First-principles data

W(110) (clean surface), Cl atom (bonded to 3 W of the surface) of reacted AlMe2Cl (split into C2H6Al (on W) and Cl (on W)), coverage 0.88 per nm² | PBEsol ΔSCF on r²SCAN+rVV10 geometries (remark: not checked against measurements; other products may be lower) | core-level Cl 2p3/2 binding-energy shift (relative to Cl bonded to Al in gaseous AlMe2Cl, after adding the adsorbate-free surface's work function) -0.72 eV
beta-N4Si3 [P63/m], substitutional tantalum impurity at the silicon site, in its lowest form at each charge | DD-r²SCAN (remark: not checked against measurements) | relaxation volume (charge +1, Fermi level at the valence band top) 9.2 Å³ | relaxation volume (charge +1, Fermi level at the conduction band bottom) 11.4 Å³ | slope of the formation energy with tensile biaxial strain in the (001) plane (charge +1, Fermi level at the valence band top) -199 meV/% | slope of the formation energy with tensile strain under uniaxial stress along [100] (charge +1, Fermi level at the valence band top, minimum over orientations) -98 meV/% | slope of the formation energy with tensile strain under uniaxial stress along [100] (charge +1, Fermi level at the valence band top, maximum over orientations) -29 meV/%
bare Mo(110), reaction FC6H4NH2 → C6H5FN* + H* (by C-H scission), 1.12 nm² cell, gas at 10 Pa | transition-state theory on optB88-vdW//r²SCAN+rVV10 (remark: r2SCAN+rVV10 missed its lab check on sticking probabilities; assumes that the H is carried off; with estimated vibrations) | log10 of the net rate per site in s⁻¹, ignoring competing reactions (150 °C) 4.0 | log10 of the net rate per site in s⁻¹, ignoring competing reactions (250 °C) 4.3 | log10 of the net rate per site in s⁻¹, ignoring competing reactions (350 °C) 4.3 | log10 of the net rate per site in s⁻¹, ignoring competing reactions (450 °C) 4.3
Cu adatom on Al-terminated θ-CuAl2(110), top atoms shifted to the lowest form found in the cut's own cell | r²SCAN (remark: this method missed its lab check on pure metals' adatoms) | migration barrier (along [1-11]) 0.67 eV | activation energy of diffusion, formation plus migration (along [1-11], stoichiometric crystal at 300 °C) 1.15 eV | migration barrier (across [1-11]) 0.74 eV | activation energy of diffusion, formation plus migration (across [1-11], stoichiometric crystal at 300 °C) 1.22 eV | migration barrier counted from the lowest metastable state on its path (across [1-11]) 0.67 eV
the hcp Ru(0001) / about 10 Å of melt-quenched TiN / hcp Ru(0001) junction, the lowest in energy of 3 small samples, listed from the bottom up, close-packed rows parallel | RPBE (remark: the same calculation in r2SCAN missed its lab check; a learned potential made the glass) | rigid work of separation (at the weakest rigid cut) 3.40 J/m² | relaxed work of separation (at the weakest rigid cut) 1.24 J/m² | rigid work of separation (between the lower Ru and the TiN) 3.92 J/m² | rigid work of separation (between the TiN and the upper Ru) 3.40 J/m²
wet-chemical Si-Si bond oxidation by aqueous peracetic acid in a SiH2(OH)-Si(SiH3)3 cluster representing silicon, 3 further explicit waters, etchant at 1 mol/L, multistep oxidation | ωB97M-V/C-PCM//B3LYP-D4 (remark: this method missed its lab check) | Gibbs energy barrier at 25 °C (largest rise from the reactants or any minimum reached first) 88.3 kJ/mol | log10 of the Eyring rate per bond in s⁻¹ (25 °C, 1 mol/L of etchant) -2.7
head-to-tail 90° domain wall on (101) in tetragonal PbTiO3 | GGA-PBEsol (remark: not checked against measurements) | wall energy 73.4 mJ/m² | barrier for the whole wall to move one step 13.6 mJ/m² | change in polarization across the wall 151.7 μC/cm²
amorphous indium gallium zinc oxide with an atomic ratio of In:Ga:Zn = 4:2:3, O atom (bonded to 3 In; to 3 In and 1 Zn without the defect; 2.69 Å from the defect) at interstitial H (charge -1; as H on metal; nearest metals Zn at 1.6 Å, In at 1.9 Å, In at 2.4 Å, In at 3.1 Å and In at 3.2 Å) | r²SCAN (remark: such values missed their lab check; a learned potential made the glass; usually not the lowest form at this charge; includes a lasting rearrangement of the glass; the sign means little, as η is near 1) | quadrupole coupling C_Q of ¹⁷O -3.75 MHz | field-gradient asymmetry η 0.94